DFT results

ZrTaV2GeSi (Pm), 2 + 2 superlattice by PBEsol => formation energy -0.7 eV/atom
TlSb2 (No. 191) by LDA => formation energy 0.1 eV/atom
Ti3Sn (Cmcm) by WC (remark: doubtful: it includes the strain energy of another functional's geometry) => formation energy -0.3 eV/atom
beta-CuCNS (No. 160) by PET-OMAD-S (machine-learned potential) => formation energy 0.1 eV/atom
RuOsN4 (No. 10), periodic 1/1 multilayer by RPA@r2SCAN => formation energy 0.5 eV/atom
ZrTi2NiSi4 (Pm) by PBEsol => formation energy -0.6 eV/atom
C15 Os2La (No. 227) by r2SCAN => formation energy 0.0 eV/atom
AuIn (P63/mmc) by HSE06 => formation energy -0.2 eV/atom [measured: AuIn (phase not stated): formation enthalpy = -10.8 kcal/mol (298.15 K)]
BaS3 (No. 41) by r2SCAN => formation energy -1.3 eV/atom
Nb2Hf (No. 63) by r2SCAN+SOC (remark: doubtful: it includes the strain energy of another functional's geometry) => formation energy 0.1 eV/atom
NiSiGe (P4/nmm), 1 + 1 superlattice by PBEsol => formation energy -0.3 eV/atom
Ni3CoGe2 (No. 99) by rSCAN (remark: doubtful: it includes the strain energy of another functional's geometry) => formation energy -0.2 eV/atom